DFT results

| Crystal | Case | Method | Remark | Nuclear quadrupole interaction constant C_Q(¹¹⁵In) [MHz] | EFG asymmetry parameter η |
|---|---|---|---|---|---|
| amorphous In-Ga-Zn-O (In:Ga:Zn = 2:1:3) | In atom (neighbours O at 2.07, 2.22, 2.24 and 2.29 Å; H at 1.78 Å; nearest metal In at 3.29 Å; 1.78 Å from the defect) at an O vacancy holding two H (charge +2; as one H on metal and a hydroxyl; the missing O was bonded to 3 In and 1 Zn; nearest metals In at 2.0 Å, Zn at 2.3 Å, In at 2.4 Å, In at 2.8 Å and Zn at 2.8 Å) | DFT-r2SCAN | such values missed their lab check, which had only other elements; a learned potential made the glass | -447 | 0.42 |
| amorphous In-Ga-Zn-O (In:Ga:Zn = 5:1:6) | In atom (bonded to 6 O; 3.24 Å from the defect) at interstitial H (charge -1; as a hydroxyl; nearest metals Zn at 2.3 Å, In at 2.5 Å, Ga at 2.8 Å, In at 3.0 Å and Zn at 3.2 Å) | DFT-r2SCAN | such values missed their lab check, which had only other elements; a learned potential made the glass; it may ionize in a larger cell; metals trap two of the electrons, and in HSE06 such forms are almost never as stable as charge +1; includes a lasting rearrangement of the glass; the sign means little, as η is near 1 | -114 | 0.93 |